DFT results

Task: estimate the HISS result for Zr3MoRu2Si3 (Cm).
Answer: density of states N(E) averaged over approximately E<sub>F</sub> ± 0.4 eV 0.211 states/eV per atom

Q: What does WC give for In<sub>3</sub>AsSb<sub>2</sub> (Cmc2<sub>1</sub>)?
A: The density of states N(E) averaged over approximately E<sub>F</sub> ± 0.4 eV is 0.369 states/eV per atom.

Q: What does HSE06 give for the N<sub>C</sub> defect in ZnTa<sub>3</sub>C<sub>2</sub> (P6<sub>3</sub>/mmc) (1 in 16)?
A: The density of states N(E) averaged over approximately E<sub>F</sub> ± 0.4 eV is 0.320 states/eV per atom.

Q: What does r2SCAN give for the Pd<sub>Bi</sub><sup>0</sup> defect in BiPd<sub>3</sub>Ca (Imma) (30-atom cell)?
A: The density of states N(E) averaged over approximately E<sub>F</sub> ± 0.4 eV is 0.470 states/eV per atom.